Computed values

| Formula | Case | Functional | Remark | Energy of the heaped or upright form less the flat-lying form [eV] |
|---|---|---|---|---|
| 2-atom tungsten cluster on the α-cristobalite SiO$_2$(101) surface functionalized with 4.9 NH$_2$ groups per nm² | unreacted with the surface | rev-vdW-DF2 | the same calculation in r2SCAN+rVV10 missed its lab check; rests on an intact structure that is metastable against reacting with the surface; the surface is metastable, as it has a lower form; the flat form isn't level | -0.01 |
| 3-atom W nucleus on a substrate-free MoS$_2$ monolayer with one S vacancy for every 16 top S sites | unreacted with the surface | r²SCAN+rVV10 | this method missed its lab check; rests on an intact structure that is metastable against reacting with the surface; the flat form isn't level | 0.85 |
| a 5-atom Mn cluster on monolayer WSe2 | unreacted with the surface | DFT-PBEsol | the same calculation in r2SCAN+rVV10 missed its lab check; its magnetic state differs between methods | -1.06 |
| a 6-atom In cluster on monolayer h-BN | unreacted with the surface | rev-vdW-DF2 | the same calculation in r2SCAN+rVV10 missed its lab check | -0.14 |
| cluster of 4 Au atoms on the bare TaC(100) surface | unreacted with the surface | DFT-PBEsol | the same calculation in r2SCAN+rVV10 missed its lab check; a larger cell may hold a lower, longer shape | 0.20 |
| 6-atom Al cluster on bare β-Si$_3$N$_4$(0001) | unreacted with the surface | DFT-PBEsol | the same calculation in r2SCAN+rVV10 missed its lab check; the surface is metastable, as it has a lower form; the flat form isn't level | 0.68 |
| 6-atom Ag cluster on the bare α-Al$_2$O$_3$(0001) surface | unreacted with the surface | HSE06+D3(BJ)//r²SCAN+rVV10 | the same calculation in r2SCAN+rVV10 missed its lab check; the flat form isn't level | 0.55 |
| Ag_3 cluster on Ru(0001) with a 1/4 ML (2×2) O overlayer in hcp hollow sites | unreacted with the surface | DFT-PBEsol | the same calculation in r2SCAN+rVV10 missed its lab check | 0.88 |
| clean m-HfO$_2$(-111) surface with an adsorbed Ir_6 cluster | unreacted with the surface | rev-vdW-DF2 | the same calculation in r2SCAN+rVV10 missed its lab check; rests on an intact structure that is metastable against reacting with the surface | 0.28 |
| 6-atom Ru cluster on the W(110) surface | unreacted with the surface | DFT-PBEsol | the same calculation in r2SCAN+rVV10 missed its lab check | 2.31 |
| Pd_5 on bare β-Mo$_2$N-type tetragonal W$_2$N(001) | unreacted with the surface | RPBE | the same calculation in r2SCAN+rVV10 missed its lab check; the surface is metastable, as it has a lower form | 2.49 |
| a 6-atom Cu cluster on bare α-MoO3(010) | unreacted with the surface | DFT-PBEsol | the same calculation in r2SCAN+rVV10 missed its lab check; may include a change of the surface itself | 0.16 |
| cobalt cluster (n = 3) on a graphene support | unreacted with the surface | rev-vdW-DF2 | the same calculation in r2SCAN+rVV10 missed its lab check | -0.67 |
| Co_4 cluster on the bare buckled-dimer Si(100) surface in its p(2×2) cell | unreacted with the surface | r²SCAN+rVV10 | this method missed its lab check; an atom lies within the surface; may include a change of the surface itself; rests on an intact structure that is metastable against reacting with the surface; its magnetic state differs between methods; the flat form isn't level | 1.00 |
| 4-atom Ir cluster on bare β-Mo$_2$N(001) | unreacted with the surface | RPBE | the same calculation in r2SCAN+rVV10 missed its lab check; rests on an intact structure that is metastable against reacting with the surface | 0.19 |
| Cu_2 cluster on the bare buckled-dimer Ge(100) surface in its p(2×2) cell | unreacted with the surface | HSE06+D3(BJ)//r²SCAN+rVV10 | the same calculation in r2SCAN+rVV10 missed its lab check; an atom lies within the surface | 0.40 |
| a 4-atom Ru cluster on TiN(111), with a full layer of NH in the places of the next N | unreacted with the surface | r²SCAN+rVV10 | this method missed its lab check; rests on an intact structure that is metastable against reacting with the surface; an idealized termination; the flat form isn't level | -2.19 |
| 4-atom Au cluster on the Mo(110) surface | unreacted with the surface | DFT-PBEsol | the same calculation in r2SCAN+rVV10 missed its lab check; a larger cell may hold a lower, longer shape | 0.96 |
| Mo_6 cluster supported on a MoTe$_2$ monolayer | unreacted with the surface | rev-vdW-DF2 | the same calculation in r2SCAN+rVV10 missed its lab check; rests on an intact structure that is metastable against reacting with the surface | -1.93 |
| 3-atom Cu cluster on the Pt(111) surface | unreacted with the surface | DFT-PBEsol | the same calculation in r2SCAN+rVV10 missed its lab check | 1.45 |
| a 3-atom Al cluster on bare θ-TaN(0001), ending in Ta | unreacted with the surface | DFT-PBEsol | the same calculation in r2SCAN+rVV10 missed its lab check | 2.56 |
| cluster of 3 Ru atoms on the bare RuAl(110) surface | unreacted with the surface | RPBE | the same calculation in r2SCAN+rVV10 missed its lab check | 1.37 |
| adsorbed Ir2 cluster on otherwise adsorbate-free wurtzite ZnO(10-10) | unreacted with the surface | r²SCAN+rVV10 | this method missed its lab check; rests on an intact structure that is metastable against reacting with the surface | 1.19 |
| 5-atom Co cluster on the Cu(111) surface | unreacted with the surface | r²SCAN+rVV10 | this method missed its lab check | 0.34 |